When the (010) surface plane of niobium copper telluride (NbCuTe₂) [P2₁/m] (5.7 Å thin film) is calculated with r2SCAN, the surface energy is 0.48 J/m2. When the (111) surface of Ti6Ga2O [Fm-3m] (18.5 Å film) is calculated with SG4 (remark: doubtful: it includes the strain energy of another functional's geometry), the surface energy is 2.46 J/m2. We ran optPBE-vdW on the (11-20) surface of FeCo3Ni3 [R3m] (3.7 Å film) (remark: doubtful: it includes the strain energy of another functional's geometry) and found that its surface energy is 2.39 J/m2. When the (101) surface of Ti3MoRu2 [P4/mmm] (11.6 Å film) is calculated with r²SCAN+SOC, the surface energy is 2.82 J/m2. We ran HSEsol on the (100) surface plane of Ir₂CoNi intermetallic [I4̄m2] (3.6 Å thin film) (remark: doubtful: it includes the strain energy of another functional's geometry) and found that its surface energy is 1.86 J/m2. When the (001) surface plane of yttrium tin telluride (Y₂SnTe₄) [C2/m] (13.5 Å thin film) is calculated with HSE06 (remark: doubtful: it includes the strain energy of another functional's geometry), the surface energy is 0.86 J/m2. We ran HSE06 on KBiSeTe (112̄0) [R3m] (10.9 Å thin film) and found that its surface energy is 0.34 J/m2. We ran HSE06 on the (100) surface of YCuS2 [Pnma] (19.9 Å film) and found that its surface energy is 0.55 J/m2. When the (112̄0) surface plane of lead cadmium tin telluride (Pb₂CdSnTe₄) [R3m] (11.2 Å thin film) is calculated with vdW-DF-cx (remark: doubtful: it includes the strain energy of another functional's geometry), the surface energy is 0.50 J/m2. We ran PBEsol on the (101̄0) surface plane of magnesium nitride (Mg₃N₂) [P6₃/mmc] (12.0 Å thin film) and found that its surface energy is 1.37 J/m2. When the (100) surface plane of niobium vanadium nitride (NbVN₂) [Imm2] (4.3 Å thin film) is calculated with r2SCAN (remark: doubtful: it includes the strain energy of another functional's geometry), the surface energy is 3.24 J/m2. We ran EAM (force field) on the (010) surface plane of Ti₃AuAl₂ intermetallic [Cmmm] (11.7 Å thin film) and found that its surface energy is 1.05 J/m2.